| Crystal | Symmetry | System | Method | Electronic density of states near the Fermi level (within about 0.4 eV) [states/eV per atom] |
|---|---|---|---|---|
| trigonal Pt₂Al₃ | #164 | Mg_Pt, 1 in 18 | AM05 | 0.188 |